{"compound": "Tm2S3 (thulium(III) sulfide)", "space_group": "P2/m", "method": "GW (G0W0@r2SCAN)", "remark": "4f levels left out", "theoretical band gap [eV]": 2.82, "lab value": "Tm2S3 (cubic): band gap 2.43 eV"}
{"compound": "InMgF5", "space_group": "C2/c", "method": "HSE06 hybrid DFT", "theoretical least direct gap [eV]": 7.07}
{"compound": "V3NiSb5", "space_group": "C2/m", "method": "r2SCAN+rVV10", "largest atomic moment [μB]": 1.79, "magnetisation [T]": 0.00, "size of the spin polarisation at Fermi level [%]": 0.00, "lead of parallel spins over the best other order [meV per magnetic atom]": -88}
{"compound": "Be2SiON2", "space_group": "I-4m2", "method": "HSE06 hybrid DFT", "theoretical least direct gap [eV]": 5.87}
{"compound": "InCr2Nb3", "space_group": "Fd-3m", "method": "r2SCAN meta-GGA", "net moment [μB/atom]": 0.38}
{"compound": "ZnMn3Nb3Si2", "space_group": "P-62m", "system": "double counting: fixed, bands: r2scan, kelvin: 600", "method": "r2SCAN+DMFT at 600 K with a fixed double counting, paramagnetic", "paramagnet's gap by DMFT [eV]": 0.0, "paramagnet's largest lasting local moment along one axis by DMFT [μB]": 0.86, "largest instantaneous local moment along one axis by DMFT [μB]": 2.24}
{"compound": "TlPd(100) surface", "space_group": "P213", "method": "r2SCAN meta-GGA", "surface energy [J/m2]": 0.60}
{"compound": "Sn5In2V3", "space_group": "Cmce", "method": "r2SCAN meta-GGA", "energy of formation [eV/atom]": -0.02}
{"compound": "RuZr4Si4", "space_group": "C2/m", "method": "r2SCAN meta-GGA", "net moment [μB/atom]": 0.00}
{"compound": "Si2O3NH", "space_group": "R3m", "method": "HSE06 hybrid DFT", "theoretical band gap [eV]": 6.37}
{"compound": "MoCo2BiO4NF2", "space_group": "I4mm", "method": "r2SCAN+rVV10", "theoretical band gap [eV]": 0.60}
{"compound": "In5CuS8", "space_group": "F-43m", "method": "r2SCAN+rVV10", "volume [Å³/atom]": 21.8}